DFT (r2SCAN) run on tetragonal CaTi2Ga4 (I4/mmm, tetragonal) finished: ρ_calc = 5.550 g/cm^3, average nearest-neighbor distance = 2.733 Å, a-axis lattice constant = 6.849 Å, length of lattice vector c = 5.290 Å, average nearest-neighbor distance at the 4-coordinate Ca site = 2.911 Å
DFT (PBEsol) run on tetragonal MgHfN2 (I41/amd, tetragonal) finished: E_f = -1.55 eV atom⁻¹